Formula, System, Functional, Remark, Segregation energy from a substitutional site in bulk Cu (negative if bound) (most stable site) [eV]
Ti impurity at the Σ5 (310)[001] symmetric tilt grain boundary in face-centered cubic Cu, one solute atom per 0.81 nm², RPBE, the same calculation in r2SCAN missed its lab check, -0.65